Formula	Symmetry	Theory	Computed E_g [eV]
GaSb7(PO4)8	Cm	G0W0 with spin-orbit coupling	5.95